When BaBi₂F₁₂ (barium bismuth fluoride) (P1) is calculated with r2SCAN+rVV10, the elastic modulus c45 is 1.1 GPa, the elastic modulus c46 is 1.5 GPa and the elastic modulus c56 is 2.7 GPa. When intermetallic MnAgAu₂ (P4/mmm) is calculated with DFT-r2SCAN, the unsigned on-site spin magnetic moment (Mn, w/ SOC) is 4.19 μB and the total ms (with SOC) is 4.37 μB per formula unit. When Y₂ScHfP₄ (yttrium scandium hafnium phosphide) (P2/m) is calculated with DFT-r2SCAN, the C_abs/V of a small sphere in water (400–700 nm) is 12 μm²/μm³ and the C_abs/V of a small sphere in water (700–1350 nm) is 10 μm²/μm³. When Zn₂MnV₃O₈ (zinc manganese vanadium oxide) (C2/m) is calculated with r2SCAN+U, the calculated density is 5.18 g/cm³. When Cs₂PdCrS₄ (cesium palladium chromium sulfide) (Fddd) is calculated with r2SCAN+rVV10, the conduction-band effective mass is 5.40 mₑ. When SrRu2B2 (I4/mmm) is calculated with DFT-r2SCAN, the calculated bandgap energy is 0.00 eV. We ran DFT-r2SCAN on Nd₅As₂O₁₀Cl (C2/m) and found that its elastic modulus c46 is 8.2 GPa. We ran r2SCAN+rVV10 on Rb₂SnI₅ (rubidium tin iodide) (Cm) and found that its number of electrons in occupied 4p states per Rb atom is 6.0, its EF-referenced center of mass of the occupied Rb 4p partial DOS is -11.18 eV, its number of electrons in occupied 5s states per Sn atom is 1.7, its EF-referenced center of mass of the occupied Sn 5s partial DOS is -6.56 eV, its number of electrons in occupied 5p states per Sn atom is 1.9 and its number of electrons in occupied 5p states per I atom is 5.4. We ran DFT-r2SCAN on ScPt₅Ge (scandium platinum germanide) (P4/mmm) and found that its number of electrons in occupied 4p states per Ge atom is 2.9 and its EF-referenced center of mass of the occupied Ge 4p partial DOS is -4.67 eV. When C14H9BrO3S (P21) is calculated with r2SCAN+rVV10, the number of electrons in occupied 2p states per C atom is 2.7, the barycentre of the filled part of the C 2p band referenced to the valence band edge Ev is -5.38 eV, the number of electrons in occupied 1s states per H atom is 0.7, the barycentre of the filled part of the H 1s band referenced to the valence band edge Ev is -6.36 eV, the number of electrons in occupied 2p states per O atom is 4.4 and the barycentre of the filled part of the O 2p band referenced to the valence band edge Ev is -4.72 eV. When RbTlFe₂Cl₈ (rubidium thallium iron chloride) (C2/m) is calculated with r2SCAN+U+rVV10, the mean-field transition temperature TMF is 13 K and the Curie-Weiss temperature θCW is -5.6 K. We ran r2SCAN + SOC on BiCdSe₂Br (C2/m) and found that its r²SCAN energy gap with spin-orbit interaction is 1.31 eV. We ran DFT-r2SCAN on Ni5GaP2 (Immm) and found that its R(450 nm) is 44 %, its R(550 nm) is 53 %, its R(633 nm) is 60 % and its R(650 nm) is 61 %. We ran DFT-r2SCAN on intermetallic Sr₃Zn₉In₂ (Immm) and found that its EFG tensor eigenvalue Vzz for In is -5.12 ×10²¹ V/m², its In quadrupolar asymmetry parameter ηQ is 0.43, its In quadrupolar coupling constant CQ (absolute value) is 95.5 MHz and its highest nuclear quadrupole resonance frequency of indium is 15.7 MHz. We ran DFT-r2SCAN on Ti₃Co₄Ge₄ (titanium cobalt germanide) (Immm) and found that its number of electrons in occupied 4p states per Ge atom is 3.2 and its EF-referenced center of mass of the occupied Ge 4p partial DOS is -3.83 eV. When intermetallic La₂Ni₃Ga₄Al (P-4m2) is calculated with DFT-r2SCAN, the width of the hyperbolic region is 0.00 eV and the absorptive part ε2 of the interband dielectric function averaged from 800 to 2500 nm is 35.